Computed values

According to r²SCAN ΔSCF on HSE06 geometries, a Ge atom (bonded to 3 Si at 2.38 to 2.48 Å; 2.2 Å from the defect's centre; 3.2 Å into the Si0.75Ge0.25 from the Si0.75Ge0.25/SiO2 interface at the channel's upper face) at a Si vacancy (charge -1; spin moment 1 μB; 1.7 Å into the Si0.75Ge0.25 from the Si0.75Ge0.25/SiO2 interface at the channel's upper face) in a stack of HfO2/SiO2 on Si0.75Ge0.25(001) strained to Si (remark: atoms' shifts narrowly missed their lab check; one small model of the interface; the alloy is an ordered stand-in; the mean of any spin-split line; atoms move off their sites) has a ΔBE(Ge 2p) vs. the interior average of defect-free Si0.75Ge0.25 of -0.94 eV.